DFT results

We ran r2SCAN on an O atom (bonded to 1 Ga and 3 Zn at 1.89 to 2.06 Å) in non-crystalline Ga-Zn oxide of metal composition Ga:Zn = 1:5 (melt-quench model no. 2, without defects) (remark: such values missed their lab check; a learned potential made the glass) and found that its C_Q(¹⁷O) is 2.19 MHz and its η (EFG) is 0.70.